First-principles data

| Crystal | System | Theory | Remark | Result |
|---|---|---|---|---|
| interstitial H near the interface of HfO2 on In-terminated InP(001) | 0.1 Å into the amorphous HfO2 from interface 2, the lower cation-terminated (001) face of InP against HfO2, bonded to 1 O at charge +1, bonded to 1 O at charge -1 | HISS | one site in one model; a metastable level in HSE06; includes a wider rearrangement of the stack; the H stays a proton, with its electrons on the stack's own atoms; the same calculation in HSE06 missed its lab check | ε(0/-1) − E_VBM, InP 1.25 eV |
| dangling-bond center P2O≡In• near the interface between Al2O3 and an In-terminated InP(001) substrate | interface 1 (cation-terminated upper (001) face of InP under Al2O3), 0.4 Å into InP | HISS | one site in one model; includes a wider rearrangement of the stack; the same calculation in HSE06 failed its lab check on Si and SiC | ε(+1/0) − E_VBM, InP 1.49 eV |